Task: estimate the r2SCAN+rVV10 result for rhombohedral CrHf3S8 (R-3m).
Answer: states at Fermi level with spin-orbit coupling 0.48 per eV per atom and cohesive energy with spin-orbit coupling 5.42 eV/atom

Q: What does r2SCAN give for tetragonal HfPt5As (P4/mmm)?
A: The states at Fermi level with spin-orbit coupling is 0.40 per eV per atom.

Task: estimate the r2SCAN result for monoclinic V2Pd4Pt3 (C2/m).
Answer: states at Fermi level with spin-orbit coupling 0.83 per eV per atom

Task: estimate the r2SCAN result for tetragonal TiPt5As (P4/mmm).
Answer: states at Fermi level with spin-orbit coupling 0.73 per eV per atom